Computed values

Sc6SeO12 (R-3) by r2SCAN -> theoretical density 4.32 g/cm^3, signed distance to the hull of all other phases (positive above) 2 meV atom⁻¹, atomization energy per atom 6.40 eV/atom
Mg2Ti3O8 (P63mc), zinc in an interstitial position by the study of a defect (r²SCAN, against HSE06's band edges, with one trapped carrier's self-interaction removed) -> ΔHf of the defect at EF = E_VBM + Eg/2 in its most favorable growth limit -2.04 eV, ΔEf of the interstitial (EF at mid-gap, μ of the pure element) -2.04 eV
Mn5Co3 (Cmmm) by OFR2 -> atomic volume 10.8 Å3/atom
Mn5Co6Al (Cmmm) by r2SCAN -> equilibrium crystal shape (ECS) elongation 1.03, equilibrium morphology flatness 1, average surface energy of the equilibrium crystal shape 2.384 J m⁻², formation energy ΔEf for a 5 nm crystallite 0.015 eV/atom, sphericity of the equilibrium crystal shape 0.96